intermetallic Ca3Cu7Ag2 (space group R-3m, #166) by DFT (r2SCAN) -> number of electrons in occupied 3d states per Cu atom 9.8, DOS-weighted average of E − E_F over occupied Cu 3d states -3.00 eV, number of electrons in occupied 4d states per Ag atom 9.9, DOS-weighted average of E − E_F over occupied Ag 4d states -5.41 eV
intermetallic Mg8PtCu2 (space group C2/m, #12) by DFT (r2SCAN) -> number of electrons in occupied 5d states per Pt atom 9.5, DOS-weighted average of E − E_F over occupied Pt 5d states -3.41 eV, number of electrons in occupied 3d states per Cu atom 9.9, DOS-weighted average of E − E_F over occupied Cu 3d states -3.20 eV